crystal; symmetry; case; method; remark; cleavage energy [J m-2]
CrSnInF6; #143; isolated sheet, 2 layers; r2SCAN+rVV10; doubtful; 0.59
TiZrHf2Se8; #12; isolated sheet, 1 layer; r2SCAN+D3(BJ); -; 0.38
CdAt2; #166; isolated sheet, 2 layers; r2SCAN+D3(BJ); -; 0.22
3R-Lu2CCl2; -; isolated sheet, 1 layer; r2SCAN+D3(BJ); -; 0.26
PtSSe; #12; isolated sheet, 2 layers; HSE06+D3; doubtful: the k-mesh, or the interpolation on it, may be too coarse; 0.37
YHBrI; #164; isolated sheet, 1 layer; r2SCAN+D3(BJ); -; 0.24
TiOCl (titanium(III) oxychloride); #59; isolated sheet, 2 layers; r2SCAN+D3(BJ); -; 0.29
Hf4S7Se; #8; isolated sheet, 1 layer; rVV10; -; 0.37
HfS2 (hafnium disulfide); #166; isolated sheet, 2 layers; DFT (LDA); -; 0.15
InSb5Se4Te5; #8; isolated sheet, 1 layer; r2SCAN+D3(BJ); -; 0.30
TiMoS4; Cm; sheet, 1 layer; r2SCAN+D3(BJ); -; 0.44
PuBr3 (plutonium tribromide); #63; isolated sheet, 2 layers; r2SCAN+D3(BJ); doubtful: the cells may be in different spin or electronic states, so their differences needn't come from the stated change; 0.26
VCdI4; C2/m; sheet, 2 layers; MACE-MPA-0+D3(BJ) (machine-learned potential); -; 0.24
SnTaZrSe6; #8; isolated sheet, 1 layer; r2SCAN+D3(BJ); -; 0.36
TaSn3S4Se4; Pm; sheet, 1 layer; rVV10; -; 0.36
HfZrS2Se2; Cm; sheet, 2 layers; HSE06+D3; -; 0.24
Ag2TcI6; R-3; sheet, 1 layer; r2SCAN+rVV10; -; 0.30
PtSnTiS6; #8; isolated sheet, 1 layer; rVV10; -; 0.40
GaInS2; #8; isolated sheet, 1 layer; r2SCAN+D3(BJ); -; 0.38
C3NH5Br; #2; isolated sheet, 1 layer; HSE06+D3; -; 0.23
ZrHfS2Te2; #12; isolated sheet, 3 layers; r2SCAN+D3(BJ); -; 0.33
TaHf3Se4Te4; #8; isolated sheet, 2 layers; r2SCAN+D3(BJ); -; 0.37
TeAsI; #11; isolated sheet, 4 layers; rVV10; -; 0.36
GaIn3Se4; #6; isolated sheet, 2 layers; r2SCAN+D3(BJ); -; 0.26